First-principles data

Measurements on unstrained SrWO4 (scheelite, I41/a) find a static permittivity of 8.1 (ceramic, at microwave frequency). We ran r2SCAN on strontium tungstate (space group I4₁/a) (in the BaWO₄ lattice) and found that its ε_s is 13.3.